hexagonal CdKSb (space group P6_3/mmc)
functional: TM
electron effective mass: 0.04 m0

Cu2CdSiS2Se2 (space group Fmm2), at 0.5 GPa
functional: GW (G0W0 from r2SCAN)
computed smallest valence-to-conduction band gap at the same k-point: 1.447 eV

tetragonal Na2Rb2SeTe (space group P4mm), using the Cs2Na2SeTe cell parameters
functional: r2SCAN0
computed band gap: 3.48 eV

trigonal PbFe2Sr3O9 (space group P-3m1)
functional: r²SCAN
computed band gap: 0.00 eV

monoclinic Cu2Pd (space group C2/m), +2.4% strain along the [100] axis, no transverse cell relaxation
functional: r2SCAN+D3(BJ)-ATM
density of electronic states g(E) within roughly 0.2 eV on either side of the Fermi level: 0.320 states/eV per atom
energy difference ΔE with respect to the unstrained lattice: 5.316 meV per atom
uniaxial stress (+ tensile, − compressive): 5.434 GPa

ZrMo2O8 (space group C2/m), +2.25% shear strain between [100] and [010]
functional: HSE06+D3(BJ)
min. optical phonon freq. at Γ (imag. as negative): 56.43 cm⁻¹

tetragonal ZrSc2CuO (space group P4/mmm)
functional: MACE-MPA-0 (machine-learned potential)
V/N: 16.7 A^3/atom

tetragonal In2ScYN4 (space group P4mm), +2% (001) biaxial strain
functional: vdW-DF3-opt1
computed smallest valence-to-conduction band gap at the same k-point: 0.688 eV

tetragonal ZnFe6Si (space group P4/mmm)
functional: r²SCAN
density of electronic states g(E) within roughly 0.2 eV on either side of the Fermi level: 0.532 states/eV per atom
degree of spin polarisation around E_F: -31.03 %
maximum local spin moment: 2.643 μB

cubic Al8Pt3Ni (space group Pm-3m)
functional: MS-B86bl
V/N: 16.7 A^3/atom

cubic InMn4Nb (space group F-43m)
functional: r²SCAN
min. optical phonon freq. at Γ (imag. as negative): -59.67 cm⁻¹

hexagonal Ru3Ir (space group P6_3/mmc)
functional: HSE06
remark: doubtful
density of electronic states g(E) within roughly 0.2 eV on either side of the Fermi level: 0.642 states/eV per atom